quartz (SiO2) (P3_221), phosphorus at the oxygen position (P_O), charge state +1, C1 symmetry by r2SCAN (remark: the ground state's spin is unsure) -> average P–Si bond length over 2 bonds to the defect P 2.216 Å, total spin moment m_spin 2 Bohr magnetons